DFT results

Calculations on BaO$_{3}$Sn$_{2}$ in C2/m with hybrid DFT (HSE06) yield a calculated band gap of 0.67 eV.
Calculations on LaAlTeO6 in P-31c with hybrid DFT (HSE06) yield a calculated band gap of 5.63 eV.
Calculations on GeSe$_{2}$SiZr$_{2}$ in P$\bar{4}$m2 with hybrid DFT (HSE06) yield a calculated band gap of 0.00 eV.
With r2SCAN+rVV10, we obtain for Cs2PdTeS in Imm2 a calculated band gap of 1.14 eV.
Calculations on MnTa$_{3}$Te$_{8}$ in R3m with hybrid DFT (HSE06) yield a calculated band gap of 0.00 eV.
With r2SCAN+U+rVV10, we obtain for NaCdVCl6 in P-31c a calculated band gap of 1.56 eV.
Calculations on Eu2O6SbYb in P21/c, No. 14 with DFT (r2SCAN) yield a calculated band gap of 0.05 eV.
Calculations on C$_{6}$H$_{16}$Cl$_{4}$MnN$_{2}$ in P2$_{1}$/m with hybrid DFT (HSE06) yield a calculated band gap of 5.99 eV.
With hybrid DFT (HSE06), we obtain for C$_{13}$H$_{10}$ClI$_{2}$N in C2/c a calculated band gap of 2.25 eV.
Calculations on Br$_{5}$Os in P$\bar{1}$ with hybrid DFT (HSE06) yield a calculated band gap of 1.35 eV.
With DFT (r2SCAN), we obtain for Cu$_{3}$K$_{2}$O$_{12}$Se$_{4}$ in P$\bar{1}$ a calculated band gap of 1.16 eV.
With hybrid DFT (HSE06), we obtain for S$_{6}$U$_{2}$V in P2$_{1}$/c a calculated band gap of 0.17 eV.
Calculations on Ni$_{3}$S$_{2}$Se$_{2}$Sn in C2 with hybrid DFT (HSE06) yield a calculated band gap of 0.21 eV.
Calculations on Ni$_{3}$O$_{8}$Zn$_{2}$ in C2/m with GW (G0W0 from r2SCAN) yield a calculated band gap of 1.83 eV.
Calculations on C$_{9}$H$_{8}$ClCoN$_{3}$O$_{3}$ in Cc with hybrid DFT (HSE06) yield a calculated band gap of 3.54 eV.
With hybrid DFT (HSE06), we obtain for Na$_{3}$O$_{4}$Sb in P2/c a calculated band gap of 4.15 eV.
Calculations on NpBr2F in R3m with hybrid DFT (HSE06) yield a calculated band gap of 3.27 eV.
With r2SCAN+rVV10, we obtain for K2AuBr7 in I4/mmm a calculated band gap of 1.25 eV.
Calculations on Sm2Tc2O7 in Fd-3m with hybrid DFT (HSE06) (remark: 4f levels left out) yield a calculated band gap of 2.84 eV.
Calculations on Br$_{4}$I$_{2}$K$_{2}$Ta in P$\bar{1}$ with hybrid DFT (HSE06) yield a calculated band gap of 1.22 eV.
Calculations on Al$_{2}$Cl$_{8}$InK in R$\bar{3}$ with hybrid DFT (HSE06) yield a calculated band gap of 5.17 eV.
With hybrid DFT (HSE06), we obtain for K$_{2}$NNaO$_{3}$ in I4cm a calculated band gap of 1.85 eV.
Calculations on C6H4Cl3N in P21 with r2SCAN+rVV10 yield a calculated band gap of 3.32 eV.
With hybrid DFT (HSE06), we obtain for CeO$_{6}$Rb$_{3}$Y$_{2}$ in C2/m a calculated band gap of 2.44 eV.